Simulation summary

[GGA-PBEsol] Al₂B₂PN₃ in Fmm2: volume = 10 Å³ per atom